First-principles data

crystal, case, functional, remark, "Rice-Wang change in cleavage work per impurity atom (negative when embrittling), impurity left on the MoSi2 side of the cleaved interface [eV]", "ΔW_sep/A, solute on the MoSi2 fracture surface [J m-2]"
Al on the Si site at the tetragonal MoSi2(110)‖β-Si3N4(0001) coincidence interface, "Γ = 1/0.53 atoms/nm², 3:1 interface supercell, twisted by 29.9°, Si3N4 lattice strained 3.1% and 2.8%", DFT (r2SCAN), "this method missed its lab check; an idealized interface, with no sites tried inside the Si3N4; the fracture surfaces are metastable", -0.13, -0.04